compound  symmetry  case  method  remark  result
Sc2Pt5Zn  No. 55  (100) facet, slab thickness = 11.1 Å  HSEsol  -  calculated VBM–CBM gap 0.0 eV
CsTlTe  No. 156  zinc replacing thallium, 1 in every 9 substituted  r2SCAN  doubtful  energy of substitution 0.9 eV
RhPt6Au  No. 123  neutral platinum-on-gold antisite defect, 32 atoms per supercell, pure elements as reference  r2SCAN  -  E_f -0.2 eV
Ge7S2Te5  No. 8  selenium replacing tellurium (site 3 of 5), 1 in every 15 substituted  PBEsol  -  energy of substitution -0.3 eV
PuNiC2  No. 38  -  vdW-DF-cx+SOC  -  DOS within ~0.2 eV of EF 1.562 states/eV per atom; highest spin magnetic moment among all atomic sites 4.421 μ_B; largest single-atom μ_orb (magnitude) 2.382 μ_B
ZB InAs  -  hafnium replacing indium, 1 in every 27 substituted  r2SCAN  -  unit cell dimension a 6.120 Å; average distance from the dopant site to its 4 nearest neighbors 2.600 Å; volume change per atom 0.610 %
Mg2RuPt9  No. 123  silver replacing platinum (site 3 of 4), 1 in every 18 substituted  HSE12  -  DOS within ~0.4 eV of EF 0.467 states/eV per atom
L12 Ni3Sn  No. 221  tantalum replacing tin, 1 in every 8 substituted  r2SCAN  -  unit cell dimension a 3.681 Å; average distance from the dopant site to its 12 nearest neighbors 2.564 Å; volume change per atom -0.625 %
CdMgHg2S3Se  No. 6  -  r2SCAN  -  conduction-band effective mass 0.09 m0
RbTiSe2  No. 15  (001) facet, slab thickness = 5.5 Å  PBEsol  -  surface energy per unit area 0.7 J m⁻²
Cs2Rb2HgBi2  No. 166  -  SCAN+rVV10  -  calculated largest gap near EF 0.477 eV; calculated energy gap between occupied and unoccupied states 0.477 eV
BaZn2Si2  No. 139  (100) facet, slab thickness = 6.7 Å  HISS+SOC  -  E_vac − EF 3.5 eV
Sc6Sb5Se  No. 12  neutral oxygen interstitial, 36-atom host supercell  MS0  -  DOS within ~0.4 eV of EF 0.197 states/eV per atom
MgPtAl5  P4/mmm  neutral Mg-on-Pt antisite, 28-atom cell  PBEsol  -  DOS within ~0.4 eV of EF 0.354 states/eV per atom
La3CrAlS7  No. 173  chlorine replacing sulfur (site 1 of 3), 1 in every 14 substituted  r2SCAN+rVV10  -  energy of substitution 0.5 eV
AgAu3Sn  No. 15  (001) facet, slab thickness = 9.7 Å  optB88-vdW  doubtful: the cells may differ in a second way, such as a distortion that only some of them made, so their differences needn't come from the stated change  DOS within ~0.2 eV of EF 0.281 states/eV per atom
Ge7S2SeTe4  Cm  neutral S-on-Ge antisite (site 7 of 7), 42-atom cell, from the pure elements  PBEsol  -  E_f 1.1 eV
InGa3S4  No. 160  neutral gallium self-interstitial, 32-atom host supercell  r2SCAN+D3(BJ)  -  calculated largest gap near EF 1.203 eV; calculated energy gap between occupied and unoccupied states 0.000 eV
CsPH  P1  Rb substituting for Cs (10-fold site), 1 in 12  SG4  -  energy of substitution 0.1 eV
HfZrS2Te2  No. 10  freestanding sheet, 2-layer stack  MS0  -  E_vac − EF 5.1 eV
Mg9Si5  No. 176  antimony replacing silicon (site 1 of 3), 1 in every 10 substituted  r2SCAN  -  unit cell dimension a 7.148 Å; lattice parameter c 12.52 Å; average distance from the dopant site to its 9 nearest neighbors 2.989 Å; volume change per atom 2.086 %
MgHfIr2  No. 123  -  PET-MAD-S 1.6 (machine-learned potential)  -  Voigt–Reuss–Hill shear modulus 69.48 GPa; Hill-averaged Young's modulus 182.5 GPa; elastic stiffness constant C11 228.5 GPa; elastic stiffness constant C12 186.8 GPa; elastic stiffness constant C13 95.35 GPa; elastic stiffness constant C33 259.1 GPa
CaHgI2  R-3m  (11-20) surface, 6.6 Å film  HSE06  -  ⟨dNN⟩ 3.214 Å; film thickness t from the outermost nuclear positions 4.702 Å; minimum nearest-neighbour distance 2.965 Å
Fe4CoGa  No. 8  -  MACE-MPA-0 (machine-learned potential)  -  Voigt–Reuss–Hill shear modulus 80.51 GPa; Hill-averaged Young's modulus 211.0 GPa; highest Γ-point phonon frequency of the simulation cell 280.4 cm-1; Voigt-Reuss-Hill Poisson ratio ν_VRH 0.310; longitudinal sound speed in the polycrystalline material 6.019 km s⁻¹; aggregate shear-wave velocity VS 3.157 km s⁻¹